Calculated properties

## OH-terminated amorphous HfO$_{2}$ (6.7 OH nm⁻²), B atom (bonded to 3 C, and to O of the surface) of intact adsorbed BMe3, surface concentration Γ = 0.84 nm⁻²
HSE06 ΔSCF on r2SCAN+rVV10 geometries results
remark: its lab check passed, but had no case like this; one small patch, and a learned potential made the glass
BE(B 1s) relative to E$_{vac}$ of the surface prior to adsorption (single-line experimental calibration): 192.79 eV

## bare, unpassivated amorphous Al$_{2}$O$_{3}$, B atom (bonded to 3 Cl, and to O of the surface) of intact adsorbed BCl3, surface concentration Γ = 0.90 nm⁻²
HSE06 ΔSCF on r2SCAN+rVV10 geometries results
remark: its lab check passed, but had no case like this; one small patch, and a learned potential made the glass; at best metastable, as a reacted form is lower; a bond of the surface opens
BE(B 1s) relative to E$_{vac}$ of the surface prior to adsorption (single-line experimental calibration): 199.13 eV